According to r2SCAN, a neutral Ti monovacancy (site 2 of 3) in Ga₂N₃Ti₅ (No. 166) (supercell size: 40 atoms) has a N(E) within ~0.4 eV of EF of 0.430 states/eV per atom.